the gas-phase dissociative electron attachment e⁻ + ScCl3(NHMe2) → ScCl3⁻ + HNMe2; ωB97M-V//ωB97X-D3(BJ) (remark: not checked against measurements); thermochemical threshold E_th(0 K) -0.12 eV
gas-phase ion-pair formation e⁻ + AlMe2(GeH3) → AlMe(GeH3)⁺ + CH3⁻ + e⁻; B2GP-PLYP-D3(BJ)//ωB97X-D3(BJ) (remark: not checked against measurements); thermochemical threshold E_th(0 K) 9.59 eV